{"compound": "PbYPTe", "space_group": "P4/mmm, tetragonal", "method": "PBE", "elastic stiffness coefficient c44 [GPa]": 18.81, "Hill-averaged Poisson ratio": 0.256, "isotropic aggregate VP [km/s]": 4.005, "S-wave velocity of the polycrystalline material [km/s]": 2.295, "θD from the mean sound velocity [K]": 247.2}
{"compound": "manganese nickel nitride (Mn3NiN)", "space_group": "P4/mmm, tetragonal", "system": "+1% uniaxial strain along [110]", "method": "rev-vdW-DF2", "N(E) within ~0.2 eV of EF [states/eV per atom]": 0.901, "degree of spin polarisation around EF [%]": 53.64, "max. atomic spin moment ms [μ_B]": 3.191}
{"compound": "cubic lead zirconate", "method": "HSE06", "calculated band gap Eg [eV]": 3.48}
{"compound": "ordered Sn0.3Ge0.1Si0.6", "space_group": "R3m, rhombohedral", "method": "GFN1-xTB (tight binding)", "elastic stiffness coefficient c44 [GPa]": 24.11}
{"compound": "Cd3SnS4", "space_group": "Cmmm, orthorhombic", "method": "SevenNet-l3i5 (machine-learned potential)", "bulk modulus B [GPa]": 66}
{"compound": "Pb2TiHfO6", "space_group": "P4mm", "method": "SevenNet-0 (machine-learned potential)", "remark": "without LO-TO splitting", "top zone-centre optical mode [cm⁻¹]": 775}
{"compound": "TaTiC2", "space_group": "P2/m, monoclinic", "system": "-0.75% uniaxial strain along [001]", "method": "PBEsol", "N(E) within ~0.4 eV of EF [states/eV per atom]": 0.284, "strain energy [meV atom⁻¹]": 0.935, "uniaxial stress (+ tensile, − compressive) [GPa]": -3.676}
{"compound": "AlGaAsSb", "space_group": "Cm, monoclinic", "method": "PBE", "CBM effective mass [m_e]": 0.05}